Calculated properties

r2SCAN predicts that ilmenite-type LiTaO3 (remark: doubtful) has a me* of 2.89 m0.
GFN1-xTB (tight binding) gives WMoS2Se2 (Pm, #6) a me* of 0.97 m0.